{"formula": "Fe2 Pt1 Re1", "sg": "C2/m, No. 12", "xc": "r2SCAN", "remark": "not the ground state; doubtful", "net magnetic moment [μB per atom]": 0.91}
{"formula": "VOBr2", "sg": "Immm", "case": "sheet, 3 layers", "xc": "r2SCAN+rVV10", "net magnetic moment [μB per atom]": 0.25}
{"formula": "Co1 Cr1 Rh2", "sg": "I4/mmm, No. 139", "case": "(100)-oriented surface, d_slab = 7.4 Å", "xc": "HSE06", "net magnetic moment [μB per atom]": 1.59}
{"formula": "NiTa2O6", "sg": "P42/mnm", "case": "(100) surface, 7.1 Å film", "xc": "HLE16", "net magnetic moment [μB per atom]": 0.22}
{"formula": "Fe2RuNi2Cu", "sg": "C2", "xc": "PBEsol", "net magnetic moment [μB per atom]": 0.77}
{"formula": "Co1 La1 Sb2", "sg": "P4/nmm, No. 129", "case": "(101)-oriented surface, d_slab = 4.0 Å", "xc": "HSE03", "net magnetic moment [μB per atom]": 0.52}
{"formula": "vanadium dioxide", "sg": "I4/m, No. 87", "case": "(110)-oriented surface, d_slab = 14.1 Å", "xc": "PBEsol", "net magnetic moment [μB per atom]": 0.33}
{"formula": "Co5 Cu1 Ga4", "sg": "P4/mmm, No. 123", "xc": "r2SCAN", "remark": "doubtful", "net magnetic moment [μB per atom]": 0.16}